Q: What does binary-encounter-Bethe (BEB) theory on G0W0 levels//ωB97X-D3(BJ) give for gaseous Se(NMe2)(OH) (name: (dimethylamido)(hydroxo)selenium) (remark: not checked against measurements)?
A: The total ionisation cross section σ$_{ion}$ for 70 eV electrons is 14.7 Å², the total ionisation cross section σ$_{ion}$ for 100 eV electrons is 14.2 Å², the total ionisation cross section σ$_{ion}$ for 200 eV electrons is 11.3 Å², the total ionisation cross section σ$_{ion}$ for 500 eV electrons is 6.62 Å² and the total ionisation cross section σ$_{ion}$ for 1000 eV electrons is 4.01 Å².

Task: estimate the binary-encounter-Bethe (BEB) theory on G0W0 levels//ωB97X-D3(BJ) result for gaseous IrBr(CO) (name: bromo(carbonyl)iridium) (remark: not checked against measurements).
Answer: total ionisation cross section σ$_{ion}$ for 70 eV electrons 13.7 Å², total ionisation cross section σ$_{ion}$ for 100 eV electrons 13.3 Å², total ionisation cross section σ$_{ion}$ for 200 eV electrons 10.5 Å², total ionisation cross section σ$_{ion}$ for 500 eV electrons 6.22 Å² and total ionisation cross section σ$_{ion}$ for 1000 eV electrons 3.78 Å²